Computed values

Al₃Ni₃PtCo (P4mm) was studied in GGA-PBEsol (remark: without LO-TO splitting), where its highest zone-center phonon equals 382 cm-1.
Ni3ZnAl2 (P4/mmm) was studied in GGA-PBEsol (remark: without LO-TO splitting), where its highest zone-center phonon equals 350 cm-1.
Within GGA-PBEsol, BiAgBaTe₃ (P2₁/m) (remark: without LO-TO splitting) is found to have a highest zone-center phonon of 127 cm-1.
CoTi₄ (I4/m) was studied in GGA-PBEsol (remark: without LO-TO splitting), where its highest zone-center phonon equals 290 cm-1.
NiCoRhIr (R3m) was studied in GGA-PBEsol (remark: without LO-TO splitting), where its highest zone-center phonon equals 291 cm-1.
Within GGA-PBEsol, CrTiN (P4/nmm) (remark: without LO-TO splitting) is found to have a highest zone-center phonon of 643 cm-1.
Sc3Mo4 (I4/mmm) was studied in MACE-MPA-0 (machine-learned potential) (remark: without LO-TO splitting), where its highest zone-center phonon equals 225 cm-1.
Al₂NiTi (Cmcm) was studied in GGA-PBEsol (remark: without LO-TO splitting), where its highest zone-center phonon equals 415 cm-1.
In₂SbTe (P4/mmm) was studied in MACE-MPA-0 (machine-learned potential) (remark: without LO-TO splitting), where its highest zone-center phonon equals 107 cm-1.
Co4Pt4Ni (I4/mmm) was studied in EAM (force field) (remark: without LO-TO splitting), where its highest zone-center phonon equals 250 cm-1.
Y₂Mg₃ (P4/mmm) was studied in GGA-PBEsol (remark: without LO-TO splitting), where its highest zone-center phonon equals 232 cm-1.
PdCo₂Ti₂ (P4/mbm) was studied in EAM (force field) (remark: without LO-TO splitting), where its highest zone-center phonon equals 359 cm-1.
Cu₂Ag₃Co (C2/m) was studied in GGA-PBEsol (remark: without LO-TO splitting), where its highest zone-center phonon equals 240 cm-1.
Within GGA-PBEsol, ZnCr₂C (R-3m) (remark: without LO-TO splitting) is found to have a highest zone-center phonon of 728 cm-1.
Au₄Ni (I4/m) was studied in AM05 (remark: without LO-TO splitting), where its highest zone-center phonon equals 169 cm-1.
Ta4Nb5 (P-3m1) was studied in GGA-PBEsol (remark: without LO-TO splitting), where its highest zone-center phonon equals 202 cm-1.